Simulation summary

## Ga-Zn-O in the amorphous phase (Ga:Zn at. ratio 1:5), O atom (neighbours Ga at 1.88 Å (which has 4 O), Zn at 1.96 Å (4 O), Zn at 2.09 Å (4 O), Zn at 2.18 Å (4 O); 2.66 Å from the defect) at an O vacancy (charge +2; the missing O was bonded to 1 Ga and 2 Zn; nearest metals Zn at 2.3 Å, Zn at 2.6 Å, Zn at 2.7 Å, Zn at 2.7 Å and Ga at 3.1 Å), 1 eV broadening, energies calibrated against the measured ZnO peak
r²SCAN with half a core hole results
remark: not checked against measurements; a learned potential made the glass; includes a lasting rearrangement of the glass
O K-edge absorption cross section at the 1st of 5 peaks: 0.90 Mb
O K-edge absorption cross section at the 2nd of 5 peaks: 1.01 Mb
absolute height of the 3rd of 5 oxygen K-edge absorption peaks: 0.96 Mb
σ_abs at the 4th of 5 O K-edge maxima: 0.92 Mb
σ_abs at the 5th of 5 O K-edge maxima: 0.71 Mb

## amorphous Ta2O5 with 4.7 OH per nm², surface Ta atom (bonded to 6 O, and to O of the adsorbate; 3.7 Å below the adsorbate-free surface's top heavy atom) beside the adsorbed product of the step O-Hf(C5H5)(NMe2)2* + H2O → O-Hf(C5H5)(NMe2)(OH)* + HNMe2 (earlier: HfCp(NMe2)3 binds at O-H and loses NMe2 as HNMe2), coverage 0.79 per nm²
PBEsol ΔSCF on r²SCAN+rVV10 geometries results
remark: its lab check passed, but had no case like this; one small patch, and a learned potential made the glass; the surface is metastable, as it has a lower form; the product may have lower forms; less sure for a transition metal in a compound
Ta 4f7/2 core-level shift with respect to the substrate line: -0.09 eV

## HCOOH* dissociation to COOH* + H* on CO/Ir(111) with 3.9 CO species/nm², simulation cell of 1.03 nm² in the surface plane
harmonic transition-state theory on r²SCAN+rVV10//rev-vdW-DF2 results
remark: the same calculation in rev-vdW-DF2 missed its lab check on clean surfaces' barriers; any barrier to entering the layer is left out
log10(reaction probability per collision from the gas) at 300 °C, site blocking by the layer ignored: -2.5

## reaction HI* → H* + I* on Ru(0001) precovered with 2.9 tmm per nm², 1.02 nm² cell, tmm: trimethylenemethane
optB88-vdW//rev-vdW-DF2 results
remark: the same calculation in rev-vdW-DF2 missed its lab check on clean surfaces' barriers; any barrier to entering the layer is left out
transition-state energy relative to the gas-phase reactant: 0.07 eV

## bare Mo(110), Hf atom (bonded to 4 O, and to Mo of the surface) of intact adsorbed Hf(OEt)4, coverage 0.65 per nm²
r²SCAN+rVV10 results
smallest bonded Hf–O distance: 1.92 Å
d_max(Hf–O): 2.14 Å
Hf(adsorbate)-Mo(surface) bond distance: 2.79 Å
vertical position with respect to the top non-H surface atom prior to adsorption: 2.4 Å

## bare hexagonal La2O3(0001), F atom (bonded to 3 La of the surface; F-surface La 2.45 to 2.60 Å; one of 2 alike) of reacted NF3 (split into NO (with O from the slab, on La and O) and 3 × F (on La)), coverage 0.83 per nm²
PBEsol ΔSCF on r²SCAN+rVV10 geometries results
remark: its lab check passed, but had no case like this; other products may be lower; a little less sure, as it converged slowly
F 1s BE (vs. E_vac of the adsorbate-free surface, one-point calibration to experiment): 688.14 eV

## short-circuited VN(001)/BaTiO3(001)/VN(001) heterostructure with BaTiO3 in the tetragonal P4mm phase, slab of 16 cation planes, bottom termination TiO2, top termination BaO, rock-salt VN electrodes adopting the film's in-plane lattice constant, abrupt, single-domain
r²SCAN+rVV10 results
remark: not checked against measurements; carriers spilled into the film in r2SCAN+rVV10, so barriers and fields reflect a pinned band edge, not the interface
difference in average electron barrier height of the two interfaces (polarization up minus down): 0.14 eV
first-order offset voltage applied to the top electrode to make Pup and P_down equally stable: 0.03 V

## TiN in Fm-3m, ordered alloy with C on 1 of 8 N sites, neutral Ti8N7C cell of symmetry Fm-3m, in tension along [100], other stresses relaxed
r2SCAN results
lateral strain in the [010] direction at 1% elongation: -0.2 %
lateral strain in the [010] direction at 2.5% elongation: -0.4 %
lateral strain in the [010] direction at 5% elongation: -0.8 %
lateral strain in the [010] direction at 7.5% elongation: -1.2 %
lateral strain in the [010] direction at 10% elongation: -1.5 %
lateral strain in the [010] direction at 12.5% elongation: -1.9 %

## the reaction SiClI2* → SiClI* + I* on Ni/Si-terminated NiSi(010) (axes b < a < c)
r²SCAN+rVV10//rev-vdW-DF2 results
remark: not checked against measurements
reaction energy relative to isolated adsorbed species, without coadsorbate interactions: -1.07 eV

## polar orthorhombic hafnium oxide in Pca21, Mg–vacancy complex (Mg_Hf–V_O), charge +1, spin 1/2, on the O site with 3 Hf at a mean 2.10 Å, about C1 symmetry, nucleus: O with 3 Hf at 2.09 to 2.12 Å, 2.62 Å from the atom with the most spin
HSE06 results
remark: this charge is never the stable one; the electron may be partly the host's own
¹⁷O isotropic hyperfine coupling constant: -5.47 MHz
¹⁷O dipolar hyperfine coupling T (A∥ = a_iso + 2T): -5.34 MHz
nuclear quadrupole coupling constant of ¹⁷O: 1.14 MHz
nuclear quadrupole coupling asymmetry η: 0.46
local spin population from Voronoi analysis: 0.028 electrons
s-projected spin magnetization within the atom's PAW sphere: 0.001 electrons

## uncovered (111) face of palladium, reacted SiH(NMe2)3 (split into C6H18N3Si (on Pd) and H (on Pd)), at a coverage of 0.95/nm²
r²SCAN on r²SCAN+rVV10 geometries results
remark: other products may be lower
work function after adsorption: 3.66 eV

## trimethylsilylated α-cristobalite SiO2(101) (2.4 OSiMe3/nm², 2.4 OH/nm²), Al atom (bonded to C and 2 Cl, and to O of the surface) of intact adsorbed AlMeCl2, at a coverage of 0.61/nm²
HSE06 ΔSCF on r²SCAN+rVV10 geometries results
remark: not checked against measurements; one of several forms of this termination
core-level Al 2p3/2 binding-energy shift (relative to Al bonded to C and 2 Cl in gaseous AlMeCl2): -2.18 eV

## bare W(110), one impact of a neutral 25 eV Kr atom, incident along the normal, aimed at a point 0.1 Å from the highest W atom, on a line that passes 0.10 Å from W at the top and 1.48 Å from W 2.1 Å below the top, slab at 0 K, depths below the host's highest atom, negative above it
r²SCAN molecular dynamics results
remark: one trajectory, not a mean
nearest-neighbor distance dNN of the projectile at 61.9 fs: 2.78 Å
nearest-neighbor distance dNN of the projectile at 79.8 fs: 3.70 Å
nearest-neighbor distance dNN of the projectile at 97.1 fs: 4.17 Å
nearest-neighbor distance dNN of the projectile at 114.2 fs: 4.69 Å

## clean (110) facet of InAs, etch step *In + *AsH2 + HF(g) → *In-F + AsH3(g) (HF turning AsH2 into AsH3; once the site has reacted with 2 HF), periodic slab with a lateral area of 1.57 nm²
RPBE//r²SCAN+rVV10 results
remark: not checked against measurements; a higher saddle may lie on the way; the saddle covers only a later part of the step
ΔE‡ relative to the adsorbed reactants: 0.35 eV
barrier height relative to the separated reactants: -0.05 eV
overall reaction barrier, taken as the greatest climb from any state to a later one on the energy profile including desorption: 0.62 eV

## Si3N4 (silicon nitride), Si PKA, β-Si3N4-type, 4 N neighbours, 182-atom cell, 0 K, knock-on launched along four-index [-0.54 0.06 0.49 -1], 34° off the nearest bond, miss distance 0.3 Å to the Si atom 3.0 Å ahead, single run at 97.2 eV recoil energy
r²SCAN molecular dynamics results
ΔE_pot at 412.7 fs (relative to the pristine crystal): 31.91 eV

## In on P's site near the interface of pseudomorphic In0.5Ga0.5As on InP(001), 5.2 Å into the InP from interface 1, at a site bonded to 4 In
HSE06 results
remark: one site in one model; this method missed its lab check
defect level above the In0.5Ga0.5As VBM for a change of charge from +1 to 0 with atoms frozen in the initial-state geometry: 0.40 eV
lattice relaxation energy following the vertical +1 → 0 transition: 0.26 eV
defect level above the In0.5Ga0.5As VBM for a change of charge from 0 to +1 with atoms frozen in the initial-state geometry: -0.08 eV
lattice relaxation energy following the vertical 0 → +1 transition: 0.22 eV
configuration-coordinate difference ΔQ between the +1 and 0 charge states: 3.4 amu^½ Å

## aqueous-phase scission of the silicon–germanium bond in Si(GeH3)(OH)2-GeH3 (a molecular model for SiGe) by the F⁻ ion, associative pathway, 4 additional explicit waters, etchant concentration 1 mol/L
ωB97M-V/SMD//B3LYP-D4 results
remark: this method missed its lab check; ωB97M-V's barriers for Ge and SiGe are far above those from measured etch rates
ΔG‡ at 25 °C (maximum rise in G from the reactants or any prior minimum): 29.9 kJ mol⁻¹
log10 of the per-bond transition state theory rate in s⁻¹ at 25 °C in 1 M etchant: 7.6
dilute-limit log k at 25 °C (k = second-order Eyring rate constant per bond in M⁻¹ s⁻¹): 7.6

## amorphous In-Ga-Zn-O (In:Ga:Zn = 1:3:2), Ga atom (bonded to 4 O; to 5 O without the defect; 2.43 Å from the defect) at an O vacancy (charge +2; the missing O was bonded to 1 In, 2 Ga and 1 Zn; nearest metals In at 2.0 Å, Ga at 2.3 Å, Zn at 2.4 Å, Ga at 2.4 Å and In at 2.7 Å)
r2SCAN results
remark: such values missed their lab check; a learned potential made the glass; includes a lasting rearrangement of the glass
quadrupole interaction constant C_Q of the ⁷¹Ga nucleus: 19.3 MHz
asymmetry parameter of the nuclear quadrupole interaction: 0.32

## the reaction Al(CH3)F2* → AlF2* + CH3* on Al-terminated Ni2Al3(10-11)
harmonic transition-state theory on RPBE//rev-vdW-DF2 results
log10 kf(200 °C) in s⁻¹: 2.7
log10 kf(300 °C) in s⁻¹: 4.4
log10 kf(400 °C) in s⁻¹: 5.6
log10 of the reverse reaction rate per site in s⁻¹ at unit coverages and 300 °C: 6.5
log10 of the reaction probability per incident gas molecule at 300 °C: 0.0

## the aqueous cleavage of the Si-O bond of Si(CH3)F2-OSiH3 (a cluster model of a low-k organosilicate) by HF2⁻, 3 further explicit waters, etchant at 1 mol/L, associative path
ωB97M-V/SMD//B3LYP-D4 results
remark: this method missed its lab check; the vibrations don't confirm a saddle
gas-phase electronic contribution to the activation free energy at 25 °C: -64.6 kJ mol⁻¹
implicit solvation term in ΔG‡ (25 °C): 50.2 kJ mol⁻¹
vibrational zero-point term in the activation Gibbs energy at T = 25 °C: 10.7 kJ mol⁻¹
thermal enthalpy term ΔH‡_therm of the Gibbs energy of activation at 25 °C: 0.8 kJ mol⁻¹
activation entropy term −TΔS‡ at 25 °C: 52.0 kJ mol⁻¹

## Ti2N in P42/mnm, S trapped at a vacancy of N
RPBE on rescaled r²SCAN geometries results
remark: not checked against measurements; the lowest interstitial has a host atom off its site, which may take a high barrier to reach; in the undisturbed crystal it would dissolve less, bind to vacancies more strongly and perhaps move faster
log₁₀ cv for 50% S trapping at 100 °C (cv in vacancies per host atom): -24.9
log₁₀ cv for 50% S trapping at 400 °C (cv in vacancies per host atom): -13.6
log₁₀ cv for 50% S trapping at 800 °C (cv in vacancies per host atom): -8.4

## reconstructed OH-terminated a-Al2O3 surface, recoil ejection of H2O from the surface, H2O launched as a whole with 1.923 eV along the outward normal, its O having 1 bond to surface Al and lying 1.98 Å below the outermost atom, 1.11 nm² surface cell, T = 0 K, single trajectory
r²SCAN molecular dynamics results
remark: may be off, as the trajectory didn't conserve energy well; a learned potential made the glass
pull-back force on H2O at 206.8 fs: 0.01 eV/Å

## cubic yttrium oxide in Ia-3, Ge-for-Y substitution (Ge_Y), at the Y site with 6 O neighbors (average distance 2.28 Å), spin moment 0 μB in the -1 charge state and 1 μB in the -2 charge state, with the -1 charge state in a metastable structure
HISS results
remark: this method missed its lab check
(-/2-) thermodynamic transition level above the valence band edge: 5.55 eV
(-/2-) thermodynamic transition level below the conduction band edge: 0.87 eV

## amorphous In-Zn oxide (In:Zn = 1:2), Zn atom (bonded to 5 O at 2.04 to 2.25 Å), defect-free, quenched sample 7
r2SCAN results
remark: such values missed their lab check; a learned potential made the glass
⁶⁷Zn quadrupole coupling C_Q (eQV_zz/h): 13.2 MHz
asymmetry parameter of the nuclear quadrupole interaction: 0.83

## reaction Al(EtCp)Cl2* → AlCl2* + (EtCp)* on Al/Ir-terminated IrAl(110)
harmonic transition-state theory on optB88-vdW//rev-vdW-DF2 results
remark: the same calculation in rev-vdW-DF2 missed its lab check on barriers; an adsorbate's ring lies on the surface, and has nearly left its metal
log10 kf(200 °C) in s⁻¹: 8.0
log10 kf(300 °C) in s⁻¹: 9.1
log10 kf(400 °C) in s⁻¹: 9.8

## amorphous In-Ga-Zn-O (In:Ga:Zn = 1:3:6), Zn atom (bonded to 4 O; 2.53 Å from the defect) at an O vacancy holding two H (charge +2; as one H on metal and a hydroxyl; the missing O was bonded to 2 Ga and 1 Zn; nearest metals Ga at 1.8 Å, Ga at 1.9 Å, Zn at 2.6 Å, Zn at 3.2 Å and Ga at 3.4 Å)
r2SCAN results
remark: not checked against measurements; a learned potential made the glass; without the cell's charged background, about 0.2 eV higher per unit of positive charge; with the core hole its sign may differ
initial-state Zn 1s binding energy relative to the average for zinc in the defect-free film: 0.09 eV
initial-state contribution to the Zn 1s binding energy shift, referenced to the same atom with no defect present: 0.61 eV

## Ga7AlAs8 in F-43m, Si interstitial (Si_i), ordered phase of the alloy
DD-RSH-CAM results
remark: the guest may have taken a host atom's site
d_min(Si–As), q = +4: 2.36 Å

## IrO2 (iridium oxide) in P42/mnm, Ga-for-O substitution (Ga_O), Δμi ≤ 0 and vacancy E_f ≥ 0 as the only bounds on the rich limits, no limits from other compounds
PBEsol on r²SCAN geometries results
remark: not checked against measurements
dissolution energy of Ga from bulk Ga (Ir-rich): 3.12 eV
dissolution energy of Ga from bulk Ga (O-rich): 4.44 eV

## zincblende gallium arsenide, Se–vacancy complex (Se_As–V_Ga), charge 0, spin 1, about Cs symmetry, nucleus: As with 4 Ga at 2.45 to 2.47 Å, 4.08 Å from the atom with the most spin, mean of 2 alike
DD-PBE0 on HSE06 geometries results
remark: the ground state is unsure
⁷⁵As nuclear quadrupole coupling constant: 13.4 MHz
local spin population from Voronoi analysis: 0.047 electrons

## W on Ga's site near the interface of amorphous HfO2 on amorphous InGa3Zn2O8, 0.9 Å into the amorphous InGa3Zn2O8 from interface 2, at a site bonded to 4 O, Fermi level at the VBM of amorphous InGa3Zn2O8, against bcc W and α-Ga
HISS results
remark: one site in one model; includes a wider rearrangement of the stack; not converged with the cell's size; a hybrid's energy for a metal is a doubtful reference; not checked against measurements
defect formation energy in charge state +3: -8.81 eV

## hydrogenated amorphous silicon carbide (SiC:H) with 42% H (modelled as Si40C44H60), reaction Si-Si + HBr → Si-Br + H-Si of one molecule with one Si-Si bond, at one 2.31 Å bond picked as typical, with the attacked Si bonded to 1 H, 2 C and 1 Si, and the leaving Si to 2 C and 2 Si at angles of 103°, 113° and 114° to the bond
r²SCAN on r²SCAN+rVV10 geometries results
remark: the same calculation in r2SCAN+rVV10 missed its lab check on reaction energies; the glass is a bond-switching model
reaction energy ΔE referenced to the isolated molecule and the bare glass, negative if favorable: 1.14 eV

## aqueous Si–H bond cleavage in Si(OH)3-H by H2O with the assistance of H3PO4, associative pathway, 3 additional explicit waters, etchant concentration 1 mol/L
LC-ωPBE-D3(BJ)/SMD//B3LYP-D4 results
remark: this method missed its lab check
ΔG‡ at 25 °C (maximum rise in G from the reactants or any prior minimum): 100.6 kJ mol⁻¹
log10 of the per-bond transition state theory rate in s⁻¹ at 25 °C in 1 M etchant: -4.8